Simulation summary

With r2SCAN+rVV10, we obtain for a surface Ta atom (bonded to 10 Ta, and to 2 F of the adsorbate; level with the adsorbate-free surface's top heavy atom) beside reacted WF6 (split into F4W (on Ta) and 2 × F (on Ta)) on bare Ta(110) (coverage 0.81 per nm²) (remark: other products may be lower) a d_min(Ta–Ta) of 2.79 angstrom, a longest Ta–Ta bond of 3.30 angstrom, a shortest Ta–F_ads bond distance of 2.17 angstrom and a max. Ta-F bond length (substrate-adsorbate) of 2.20 angstrom.